Computed values

Q: What does DFT-PBEsol give for Ba2PCl in R-3m (remark: doubtful)?
A: The direction-averaged optical dielectric constant is 5.904 and the static refractive index n(0) averaged over directions is 2.430.

Q: What does DFT-PBEsol give for SrAg2O2 in I41/amd, tetragonal?
A: The ε_s is 29.9.